DFT results

A C atom (bonded to 3 H and N; one of 4 alike) of intact adsorbed Hf(NEtMe)4 on pristine ruthenium (0001) substrate (surface coverage 0.63 nm⁻²) was studied in r2SCAN ΔSCF on r2SCAN+rVV10 geometries (remark: not checked against measurements), where its core-level C 1s binding-energy shift (relative to C bonded to 3 H and N in gaseous Hf(NEtMe)4, a mean over 4 such atoms, after adding the adsorbate-free surface's work function) equals -0.35 eV, its initial-state part of the C 1s shift (relative to C bonded to 3 H and N in gaseous Hf(NEtMe)4, a mean over 4 such atoms, after adding the adsorbate-free surface's work function) equals 2.06 eV and its final-state (screening) part of the C 1s shift (relative to C bonded to 3 H and N in gaseous Hf(NEtMe)4, a mean over 4 such atoms, after adding the adsorbate-free surface's work function) equals -2.41 eV.